According to PBE, AlMoF6 in Fm-3m has a ΔEf of -2.85 eV/atom. According to r²SCAN, LaMnC2 in Amm2 has a ΔEf of -0.29 eV/atom. According to r²SCAN, Rb2BaC4 in P-3m1 has a ΔEf of 0.13 eV/atom. According to r2SCAN+rVV10, CuHgI3 in C2221 has a ΔEf of -0.27 eV/atom.